First-principles data

Q: What does r²SCAN give for Ba2CdTe3 (Pnma)?
A: The density is 5.56 g/cm³, the energy above competing phases is 9 meV/atom and the cohesive energy is 3.59 eV/atom.